First-principles data

DFT-PBE gives a sheet of PtSe2 (uniaxial ΔL/L_0 = -1.2% along the in-plane direction orthogonal to a shortest lattice vector) (remark: doubtful: the k-points may have missed a band edge, or a crossing of bands) a m_e* of 0.29 m₀. PBE0@PBE gives vacancy-ordered double perovskite ZrCs2I6 ((001) plane strained biaxially by +1.6%, remaining dimensions unchanged) a computed E_g of 3.7 eV. HSE06@PBE gives HfSi5N8 (I-4) a computed E_g of 4.8 eV. WC gives Hf3ZrO8 (P-42m) a computed E_g of 4.3 eV. PET-OMat-S (machine-learned potential) predicts that WTa2Si6 (C222) has a lowest zone-centre optic mode frequency (negative when imaginary) of 123.1 cm^-1. MACE-MPA-0 (machine-learned potential) predicts that a sheet of ZrS2 (remark: without LO-TO splitting) has a highest-frequency Γ mode without LO–TO splitting of 312 cm^-1. DFT-r2SCAN gives Re2OsB2 (P4/mbm) a near-Fermi-level density of states (DOS, window half-width ≈ 0.2 eV) of 0.523 states/eV per atom. rigid-ion Morse (force field) gives TiSc2SiO7 (Cm) a mean atomic volume of 12 Å3/atom. DFT-PBE predicts that a sheet of HfVS4 (+0.8% uniaxial strain in its plane, at right angles to a shortest lattice vector) has an electron work function of 5.9 eV. PET-MAD-S 1.6 (machine-learned potential) predicts that HfKCsF6 (P3m1) has a Voigt–Reuss–Hill shear modulus of 9.32 GPa, a Young's modulus E in the Hill approximation of 24.96 GPa, an elastic tensor component C11 of 43.08 GPa, an elastic tensor component C12 of 24.02 GPa, an elastic tensor component C13 of 17.00 GPa and an elastic tensor component C33 of 34.35 GPa. rigid-ion Morse (force field) predicts that monoclinic ZrO2 ((010) plane strained biaxially by -1.5%) has a strain energy E_s of 4.479 meV atom⁻¹ and a mean in-plane stress (negative in compression) of -4.286 GPa. DFT-PBE gives zinc-blende AlP (F-43m) ((110) plane strained biaxially by -2%) a mean atomic volume of 20 Å3/atom.